First-principles data

r2SCAN predicts that a Zn atom (bonded to 4 O; to 5 O without the defect; 2.56 Å from the defect) at an O vacancy holding two H (charge 0; as two H on metals; the missing O was bonded to 4 Zn; nearest metals Zn at 1.7 Å, Zn at 2.0 Å, Zn at 2.1 Å, Zn at 2.6 Å and In at 3.1 Å) in amorphous indium zinc oxide with an atomic In:Zn ratio of 1:5 (remark: not checked against measurements; a learned potential made the glass; with the core hole its sign may differ) has a Zn 1s binding energy shift in the initial-state approximation, relative to the Zn mean in the pristine film of 0.26 eV and an initial-state ΔBE(Zn 1s) vs. the same atom without the defect of 0.24 eV.
DD-PBE0 on HSE06 geometries gives the (N$_{\mathrm{O}}$–N$_{\mathrm{O}}$) defect complex in IGZO [P2/m, monoclinic] (Ga and Zn ordered in rows, charge +2, spin 1, on the O site with 2 Ga and 2 Zn at a mean 1.99 Å and the O site with 3 In and 1 Zn at a mean 2.12 Å, about C1 symmetry, nucleus: In with 5 O at 2.08 to 2.31 Å and 1 N at 2.22 Å, 2.22 Å from the atom with the most spin) (remark: the ground state is unsure; the isotropic part lacks core polarization) an isotropic part of the ¹¹⁵In hyperfine interaction of 208 MHz and a ¹¹⁵In dipolar hyperfine coupling T (A∥ = A$_{iso}$ + 2T) of 13.7 MHz.
r2SCAN predicts that an O atom (bonded to 4 In; 3.78 Å from the defect) at an O vacancy (charge 0; the missing O was bonded to 3 In; nearest metals In at 1.6 Å, In at 1.8 Å, In at 2.3 Å, Ga at 3.6 Å and In at 3.8 Å) in amorphous indium gallium oxide with an atomic In:Ga ratio of 3:1 (remark: such values missed their lab check; a learned potential made the glass) has a ¹⁷O quadrupole coupling constant (C_Q) of 2.43 MHz and an asymmetry parameter of the nuclear quadrupole interaction of 0.82.
HSE06 (relaxed in HSE06) predicts that chlorine substituting for oxygen in amorphous In$_2$O$_3$ (at an O site originally bonded to In at 2.12 Å, In at 2.15 Å, In at 2.17 Å, In at 2.47 Å) (remark: a learned potential made the glass; not checked against measurements; one site in one model) has a Fermi level, counted upwards from the conduction band minimum, at which the ion takes two electrons and parts into a neutral O vacancy and a distant ion (charge +1) of 0.45 eV.
r2SCAN predicts that Ta-for-Cu substitution at the (211) twin boundary in θ-CuAl$_2$ (substituting on the most open Cu site, one solute atom per 0.74 nm²) (remark: not checked against measurements; a lower, rearranged form isn't counted) has an E$_{seg}$ relative to a substitutional site in bulk CuAl$_2$ (negative if bound) of -0.89 eV.
r²SCAN on r²SCAN+rVV10 geometries gives a surface O atom (bonded to Cu, and to C of the adsorbate; 1.3 Å above the adsorbate-free surface's top heavy atom) beside reacted 1,3-dimethylimidazol-2-ylidene (turned into C5H8N2O (with O from the slab, with no bond to the surface)) on bare Cu2O(111) (coverage 0.81 per nm²) (remark: another termination may be more stable; the surface is metastable, as it has a lower form; includes a rearrangement of the slab; other products may be lower) an O Bader charge (ground state) of -1.22 e and a final-state partial charge on O from Bader analysis, including the charge of the core hole of -0.72 e.
B3LYP-D4/C-PCM gives TS3 of the acid hydrolysis of the Si-O bond in Si(OH)$_2$F-OSi(OH)$_3$ (a SiO$_2$ cluster model) with H$_3$O⁺ in water (6 further explicit waters, etchant at 1 mol/L, associative path; at this point: Si-O breaks) a Si–O(leaving group) distance of 2.576 angstrom and a magnitude of the imaginary wavenumber of 72 cm⁻¹.
r²SCAN+rVV10 gives one Br atom on free-standing monolayer h-BN with a four-atom hole (one N and its three neighbours) whose 6 rim atoms each carry one H (at the transition state for passing through) an absolute height relative to the sheet midplane of 0.04 angstrom, a q$_{Bader}$(Br) of -0.31 e, a magnetic moment on Br within the projector augmented-wave sphere of 0.40 μ_B, a shortest distance between the guest Br and the H atoms of the sheet of 2.12 angstrom, a shortest distance between the guest Br and the N atoms of the sheet of 2.54 angstrom and a maximum displacement magnitude u$_{max}$ among sheet atoms of 1.79 angstrom.
r²SCAN molecular dynamics predicts that the recoil ejection of HfF5 from the surface of rearranged form of amorphous HfO2 with F, then modified (O replaced by 2 F: 5.0 per nm²) (kick along the outward normal to the group HfF5 as a whole with ligands that it shared with its neighbours, which has 2 Hf-F and 4 F-Hf bonds to the surface and whose Hf lies 1.82 Å below the highest atom, 1.19 nm² cell at 0 K, one trajectory after a recoil of 7.741 eV, the departing fragment being the kicked atoms with any ligands that hung on them, less any that have broken away) (remark: may be off, as the trajectory didn't conserve energy well; a learned potential made the glass) has a sum of the atomic-sphere magnetic moments of the departing fragment at 401.03 fs of 0.00 μ_B, a sum of the atomic-sphere magnetic moments of the departing fragment at 458.03 fs of 0.00 μ_B and a sum of the atomic-sphere magnetic moments of the departing fragment at 542.03 fs of 0.00 μ_B.
rev-vdW-DF2//r²SCAN+rVV10 gives the reaction Hf(acac)3* + F* → Hf vacancy + HfF(acac)3(g) at a top Hf atom (originally bonded to 6 F) on amorphous HfOF2 (1.39 nm² cell) (remark: not checked against measurements; a state may be metastable; crowded by its periodic images; one site of one small amorphous model) an energy change on desorption of the etch product of 2.85 eV.
HSE06 gives the (N$_{\mathrm{O}}$–Al$_{\mathrm{Zr}}$) defect complex in m-zirconia (charge -1, spin 1/2, on the O site with 3 Zr at a mean 2.09 Å, about C1 symmetry, nucleus: O with 4 Zr at 2.13 to 2.31 Å, 3.07 Å from the atom with the most spin) (remark: this charge is never the stable one) an isotropic part of the ¹⁷O hyperfine tensor of -4.50 MHz, a ¹⁷O dipolar hyperfine coupling T (A∥ = a$_{iso}$ + 2T) of -1.94 MHz, a nuclear quadrupole coupling constant of ¹⁷O of -0.68 MHz, a nuclear quadrupole coupling asymmetry η of 0.19, an atomic spin population (Voronoi partitioning) of 0.012 electrons and a site-projected net spin of s character (PAW sphere) of 0.001 electrons.
rev-vdW-DF2 predicts that the reaction Sc(acac)3(g) + 11/2 Si2Cl6(g) + 1/2 H2(g) → ScSi(s) + 10 SiCl2(g) + 9/2 C2H2(g) + 6 CO(g) + 13 HCl(g) (acac: acetylacetonate) (remark: this method missed its lab check, putting depositions too far uphill) has a reaction energy without zero-point or thermal corrections of 48.88 eV, a Gibbs reaction energy at 200 °C, all gases at 1 bar each of 26.28 eV, a Gibbs reaction energy at 300 °C, all gases at 1 bar each of 22.15 eV and a Gibbs reaction energy at 400 °C, all gases at 1 bar each of 18.04 eV.
HSE06 predicts that the (Ca$_{\mathrm{Ga}}$–B$_{\mathrm{Ga}}$) defect complex in wurtzite gallium nitride (charge 0, spin 1/2, about Cs symmetry, nucleus: B with 3 N at 1.45 to 1.54 Å, part of the defect, 2.9 Å from the atom with the most spin) (remark: in a test radical the isotropic part was over 25% off the all-electron value) has a ¹¹B Fermi contact term A$_{iso}$ of -0.10 MHz and an A$_{dip}$(¹¹B) (A∥ = A$_{iso}$ + 2A_dip) of 0.62 MHz.
transition-state theory on HSE06-D3(BJ)//r²SCAN+rVV10 gives the reaction O-Fe(C5H5)* + O3 → O-Fe(C5H5O3)* (oxidant's insertion; following O-H* + FeCp2 → O-Fe(C5H5)* + CpH; the grafted Fe is bonded to one O and one OH of the surface) on low-cristobalite SiO$_2$(101) with 4.9 single silanol groups per square nanometre (1.63 nm² cell) (remark: not checked against measurements; a barrierless path may exist; one determinant describes ozone poorly) a log10 of the reaction rate per free site in s⁻¹ from the gas at 1 Torr and 100 °C of 2.9, a log10 of the reaction rate per free site in s⁻¹ from the gas at 1 Torr and 200 °C of 2.4, a log10 of the reaction rate per free site in s⁻¹ from the gas at 1 Torr and 300 °C of 2.1, a log10 of the reaction rate per free site in s⁻¹ from the gas at 1 Torr and 400 °C of 1.9, a lg(k/s⁻¹), intermediate → TS, at 100 °C of 7.9 and a lg(k/s⁻¹), intermediate → TS, at 200 °C of 8.8.
r2SCAN gives the Te$_{\mathrm{Cd}}$ defect in sphalerite-type cadmium telluride (charge +2) (remark: such values missed their lab check, which had only other elements) a defect-induced change in the 3d binding energy of one tellurium atom 0.0 Å from the center of the defect (initial-state model, relative to the perfect crystal) of 3.12 eV, an initial-state Te 3d core-level binding energy shift relative to the pristine crystal, averaged over 3 atoms at 3.0 Å from the defect center (lower value of 2 inequivalent site types at that distance) of 1.18 eV, an initial-state Te 3d core-level shift (CLS, binding-energy scale) from pristine bulk for one atom in the shell 3.0 Å from the defect center, higher in value of the shell's 2 site classes of 1.24 eV, an initial-state Cd 3d core-level binding-energy shift relative to the perfect crystal, averaged over 10 atoms 4.7 Å from the defect center of 0.57 eV and a defect-induced change in the 3d binding energy of one cadmium atom 4.8 Å from the center of the defect (initial-state model, relative to the perfect crystal) of 0.57 eV.
r2SCAN gives an In atom (bonded to 4 O; to 5 O without the defect; 2.50 Å from the defect) at an O vacancy (charge +2; the missing O was bonded to 3 In; nearest metals In at 1.8 Å, In at 2.4 Å, In at 2.5 Å, In at 3.2 Å and In at 3.3 Å) in In-Ga-Zn oxide (amorphous, 10:1:1 metal atomic ratio) (remark: not checked against measurements; a learned potential made the glass; without the cell's charged background, about 0.2 eV higher per unit of positive charge; with the core hole its sign may differ) an In 1s binding energy shift in the initial-state approximation, relative to the In mean in the pristine film of 0.24 eV and an initial-state ΔBE(In 1s) vs. the same atom without the defect of 0.26 eV.